Calculated properties

formula & space group & case & functional & remark & result \\
\hline
a parallel bilayer of GaS midway between AbbA BccB and AbbA CaaC stacking & - & sites lettered from the bottom, anions in capitals, doped by two symmetric gates, carriers at 300 K, atoms held fixed & DFT (LDA) & not checked against measurements & electronic free energy relative to AbbA BccB stacking with 3×10¹³ holes per cm² 13.99 meV per unit cell; electronic free energy relative to AbbA BccB stacking with 1×10¹³ holes per cm² 13.60 meV per unit cell; electronic free energy relative to AbbA BccB stacking with 0.3×10¹³ holes per cm² 13.40 meV per unit cell; electronic free energy relative to AbbA BccB stacking with no carriers 13.30 meV per unit cell; electronic free energy relative to AbbA BccB stacking with 0.3×10¹³ electrons per cm² 13.33 meV per unit cell; electronic free energy relative to AbbA BccB stacking with 1×10¹³ electrons per cm² 13.38 meV per unit cell \\
amorphous In-Zn oxide (In:Zn = 1:3) & - & Zn atom (bonded to 4 O; 3.60 Å from the defect) at interstitial H (charge -1; as H on metal; nearest metals Zn at 1.7 Å, Zn at 1.7 Å, Zn at 2.6 Å, Zn at 2.6 Å and Zn at 2.7 Å) & DFT-r2SCAN & such values missed their lab check; a learned potential made the glass; usually not the lowest form at this charge & QCC C_Q for Zn-67 -12.7 MHz; quadrupolar asymmetry parameter η$_{Q}$ 0.75 \\
ion-pair production in the gas phase (e + PH$_{2}$Cl → PHCl⁺ + H⁻ + e) & - & - & B2GP-PLYP-D3(BJ)//ωB97X-D3(BJ) & not checked against measurements & 0 K thermochemical threshold energy 11.73 eV \\
the gas-phase reaction [ZnHBr]2 → 2 ZnHBr & - & - & ωB97M-V//PBE0-D3(BJ) & not checked against measurements & dissociation enthalpy at 298 K 68.2 kJ/mol; ΔG (298 K, 1 bar) 29 kJ/mol; ΔG (500 K, 1 bar) 0.0 kJ/mol; ΔG (700 K, 1 bar) -27 kJ/mol \\
wurtzite GaN with 4.17% Sr and 4.17% Hf on the cation sublattice & - & stress-free, one quasi-random Ga44Sr2Hf2N48 cell & DFT-PBEsol & not checked against measurements & k$_{t}$^2 2.4 % \\
the gas-phase dissociative electron attachment e⁻ + La(SiH3)3 → La(SiH3)2⁻ (rearranged) + SiH3 & - & - & r²SCAN-D4//ωB97X-D3(BJ) & not checked against measurements & 0 K thermochemical threshold energy 0.82 eV \\
Ge & Fd$\bar{3}$m & Ge recoil, bonded to 4 Ge, 144-atom cell at 0 K, kicked along [-0.04 -0.73 1], 35° from pointing at a bonded neighbour, on a line that passes 0.6 Å from the Ge atom 4.0 Å ahead & r²SCAN molecular dynamics & not checked against measurements & displacement threshold energy E$_{d}$ for creating a stable defect of any kind 49.1 eV; displacement threshold T$_{d}$ for generating any Frenkel pair 49.1 eV \\
methylated a-SiO$_{2}$ representing SiOCH, with surface densities of 2.8 nm⁻² for Si-CH$_{3}$ and 1.4 nm⁻² for OH & - & reaction O-H* + SiH2(NEt2)2 → O-SiH2(NEt2)* + HNEt2 (SiH2(NEt2)2 = bis(diethylamino)silane) at a full inhibitor layer of (dimethylamino)trimethylsilane (bound by SiMe3(NMe2) + H* → SiC3H9* + C2H7N; 0.7 per nm²), 1.45 nm² cell & rev-vdW-DF2//r²SCAN+rVV10 & not checked against measurements; a higher saddle may lie on the way; an unconfirmed saddle; one patch of a glass that a learned potential made; the slab may have a lower form & transition-state level, with the zero of energy at the separated reactants 0.30 eV; reaction barrier from the adsorbed state 1.02 eV; ΔE$_{TS}$ = E$_{TS}$(with inhibitor) − E$_{TS}$(without inhibitor), best site on each surface 0.85 eV \\